Computed values

- Mg2Be2ZnTe5 in R3m, rhombohedral: hybrid DFT (HSE06) density of states N(E) averaged over approximately E_F ± 0.2 eV 0.143 states/eV per atom
- Cu3Ti-type Cu3Sn, shear strain of +3.6% between the [100] and [010] directions: MS-B86bl density of states N(E) averaged over approximately E_F ± 0.2 eV 0.265 states/eV per atom
- Cd2Pb3SnS6 in P3m1, trigonal: vdW-DF2 calculated energy band gap 0.80 eV
- LuCuP2Se6 in P-31c, trigonal: HSE06+D3(BJ) calculated lowest direct bandgap 2.030 eV
- Ag2CaSiSSe3 in Cm: DFT (PBEsol) mean atomic volume 24.4 Å³/atom
- Ir7Ge in Fm-3m: LAK calculated energy band gap 0.00 eV
- Ti3Si5Ge in C2, monoclinic: DFT (r2SCAN) bulk modulus 146 GPa
- HfTa2W8 in C2/m, monoclinic, uniaxial [001] strain of +0.75%: DFT (r2SCAN) maximum distance from Ta to its first-shell neighbors 3.258 Å, average lateral strain -0.231 %
- MgBe3SeTe3 in Amm2, orthorhombic: GAM (remark: doubtful: it includes the strain energy of another functional's geometry) enthalpy of formation 0.09 eV/atom
- Ca2AsH in P4/nmm, tetragonal: PET-OMat-S (machine-learned potential) enthalpy of formation -0.94 eV/atom
- CsCuIrCl6 in P312: SevenNet-l3i5+D3(BJ) (machine-learned potential) enthalpy of formation -0.91 eV/atom
- NbWAl6 in C2/m, monoclinic: rev-vdW-DF2 (remark: doubtful: it includes the strain energy of another functional's geometry) enthalpy of formation -0.27 eV/atom
- ordered Sn0.5Ge0.5Pb2 in P-3m1, trigonal, at 3 gigapascals: DFT (r2SCAN) (V − V_0)/V_0 -7.007 %
- Ta2Ru in P-3m1, trigonal: MACE-MPA-0 (machine-learned potential) mean atomic volume 16.6 Å³/atom
- Hf3Co6B3Si2Ge in Fmm2, orthorhombic: hybrid DFT (HSE06) calculated energy band gap 0.00 eV
- Cd4SSeTe2 in Pmm2, orthorhombic: Stillinger-Weber (force field) mean atomic volume 29.9 Å³/atom
- B6P5As in Cm, monoclinic: BEEF-vdW (remark: doubtful: it includes the strain energy of another functional's geometry) enthalpy of formation -0.34 eV/atom
- FeNiCu2 in P4mm: EAM (force field) minimum optical phonon frequency ω_min at the Γ point (imaginary modes negative) 125.8 cm⁻¹
- NiAuCu3In in P3m1: HSEsol calculated energy band gap 0.00 eV
- ZnAg2SnS4 in I222: LAK calculated lowest direct bandgap 2.083 eV
- CoNi5Al in I4mm, tetragonal: DFT (r2SCAN) net magnetic moment μ 0.64 μB/atom
- BeO in P42/mnm, +2% biaxial strain in the (100) plane: hybrid DFT (HSE06) calculated energy band gap 8.89 eV; vs observed: unstrained BeO (P63mc): band gap 10.6 eV
- Cu3AsTe4 in Pm, monoclinic: DFT (r2SCAN) density of states N(E) averaged over approximately E_F ± 0.2 eV 0.508 states/eV per atom
- Pb4Hg2Se5Te in P-3m1: PET-OMat-S (machine-learned potential) (remark: without LO-TO splitting) maximum zone-center phonon frequency (no LO-TO splitting) 142 cm⁻¹